Calculated properties

## CdZn5S5Se [P3m1]
DFT-PBE results
formation energy per atom: -0.76 eV atom⁻¹